Calculated properties

RaSr$_{2}$Se$_{3}$ (P$\bar{3}$m1), -1% biaxial strain in the (11-20) plane by DFT-r2SCAN (remark: without LO-TO splitting) -> top optical phonon 180 cm-1
Zn$_{3}$InAlSeS$_{5}$ (R3) by PET-OMat-S (machine-learned potential) -> shear modulus (Hill average) 19.24 GPa, Young's modulus (Hill average) 50.26 GPa, elastic constant C11 67.22 GPa, elastic constant C12 33.31 GPa, elastic constant C13 22.03 GPa, elastic constant C33 102.4 GPa
Zn$_{2}$SnTe$_{3}$Se (Cm) by DFT-PBEsol -> bulk modulus 36 GPa
Sc4SiGe3 (Cm) by PET-OMAD-S (machine-learned potential) -> shear modulus (Hill average) 64.56 GPa, Young's modulus (Hill average) 158.1 GPa, highest zone-centre vibration of the computed cell 340.3 cm⁻¹, energy of mixing from ScSi and ScGe in the Cmcm structure 4.560 meV/atom, Poisson's ratio (Hill average) 0.224, longitudinal speed of sound in a polycrystal 6.133 km/s
YCuMnGe2 (I-4m2), -0.75% uniaxial strain along [110] by DFT-HSE06 -> theoretical band gap 0.00 eV
SrSi$_{2}$ (R$\bar{3}$m) by PBEsol+D3(BJ) -> density of states within about 0.2 eV of the Fermi level 0.188 states/eV per atom
LiCuAl2Se4 (I-42m) by DFT-HSE06 -> energy of formation -1.01 eV/atom
Ca$_{2}$IrAgN (P4/mmm) by DFT-HSE06 -> density of states within about 0.4 eV of the Fermi level 0.341 states/eV per atom
Cu$_{4}$TiTeS$_{3}$ (Cm) by DFT-r2SCAN -> highest zone-centre vibration of the computed cell 445.6 cm⁻¹, energy of mixing from Cu4TiS4 and Cu4TiTe4 in the I-42m structure 18.97 meV/atom
BeMg$_{3}$SeTe$_{2}$S (Cm) by PET-OMat-S (machine-learned potential) -> volume 26.7 Å³/atom
ZrTa$_{3}$Si$_{2}$ (Fmm2) by DFT-PBEsol -> energy of formation -0.64 eV/atom
ZnGeN$_{2}$ (R$\bar{3}$m), +2% biaxial strain in the (10-10) plane by DFT-r2SCAN -> energy relative to the unstrained cell 9.443 meV/atom, mean in-plane stress, positive in tension 7.974 GPa